Calculated properties

When a (100)-oriented surface of monoclinic Ru5Rh2 in C2/m, monoclinic (8.8 Å film) is calculated with MACE-MPA-0 (machine-learned potential), the γ_surf is 2.62 J m-2.
When a (110)-oriented surface of orthorhombic TiSnTe4 in Imma, orthorhombic (11.4 Å film) is calculated with DFT (PBE), the γ_surf is 0.12 J m-2.
We ran r2SCAN meta-GGA on ScAlO3 in Imma and found that its average electron effective mass is 1.62 m₀.
We ran SCAN on ZrPdNi2Si4 in Pm (remark: doubtful: it includes the strain energy of another functional's geometry) and found that its formation enthalpy is -0.48 eV/atom.
We ran r2SCAN meta-GGA on tetragonal ordered InP0.5As0.5 in P-4m2, tetragonal and found that its modulus of rigidity (Hill average) is 31.47 GPa, its Young's modulus (Voigt–Reuss–Hill average) is 80.91 GPa, its elastic modulus C11 is 111.9 GPa, its elastic modulus C12 is 27.54 GPa, its elastic modulus C13 is 49.10 GPa and its elastic modulus C33 is 90.31 GPa.
When a two-dimensional crystal of HgGeBr6 is calculated with DFT (PBEsol), the formation enthalpy is -0.62 eV/atom.
When a two-dimensional crystal of brucite-type H2ZnO2 (3 layers) is calculated with r2SCAN+D3(BJ), the ionization potential (IP) is 3.97 eV.
We ran revTPSS on monoclinic ordered WGe0.5Si1.5 in P2/m, monoclinic and found that its DOS within ~0.4 eV of EF is 0.148 states/eV per atom.